compound, space group, functional, interband ε2 (0.5 eV), interband ε2 (0.75 eV), interband ε2 (1 eV), interband ε2 (1.25 eV), interband ε2 (1.5 eV), interband ε2 (2 eV)
Zr2NiS4, Fd-3m, r²SCAN, 23, 22, 31, 26, 17, 6.8